r2SCAN+rVV10 gives the ligand transfer F* + Ga(NMe2)3 → NMe2* + GaF(NMe2)2, which hands NMe2 to a top Mg atom (originally bonded to 5 F) on MgF₂(110) slab (1.58 nm² slab cell) a ZPE correction to E_a (from the adsorbed state) of -0.02 eV, a ZPE correction to E_TS (referenced to separated reactants) of -0.03 eV, a ZPVE correction to the adsorption energy before reaction of -0.01 eV and a zero-point contribution to the reaction energy with reactants and products both at infinite separation of -0.03 eV. LAK ΔSCF on r2SCAN geometries gives an O atom (neighbours Zn at 1.94 Å (which has 4 O), Zn at 1.95 Å (4 O), Zn at 2.02 Å (4 O), In at 2.23 Å (6 O); 3.99 Å from the defect) at an O vacancy (charge 0; the missing O was bonded to 2 In and 2 Zn; nearest metals In at 1.2 Å, Zn at 2.0 Å, In at 2.5 Å, Zn at 2.7 Å and Zn at 3.6 Å) in amorphous In-Zn oxide (In:Zn = 1:5) (remark: not checked against measurements; a learned potential made the glass) an O 1s binding energy relative to the average for oxygen in the defect-free film of -0.20 eV. HSE06 on r2SCAN geometries gives a Zn atom (neighbours O at 1.91, 1.93, 2.00 and 2.03 Å; nearest metal Ga at 2.84 Å; 2.54 Å from the defect) at an O vacancy (charge +2; the missing O was bonded to 3 Ga and 1 Zn; nearest metals Ga at 1.9 Å, Ga at 2.3 Å, Zn at 2.5 Å, Ga at 2.8 Å and Ga at 3.0 Å) in amorphous ternary oxide containing gallium and zinc in a mole ratio of 5 to 1 (remark: such values missed their lab check; a learned potential made the glass; includes a lasting rearrangement of the glass; the sign means little, as η is near 1) a QCC C_Q for Zn-67 of 18.4 MHz and an electric-field-gradient (EFG) asymmetry η of 0.98. rev-vdW-DF2 predicts that CH₃CH₂OH* → CH₂CH₂OH* + H* on Cp-precovered Ir(111) (1.9 Cp/nm²) (slab cell with a surface area of 1.61 nm²) (remark: this method missed its lab check on clean surfaces' barriers; the layer has a lower arrangement that the search missed) has an E_TS − E_IS, with the adsorbed reactant as initial state of 0.83 eV and a reverse E_a relative to isolated adsorbed products of 0.98 eV.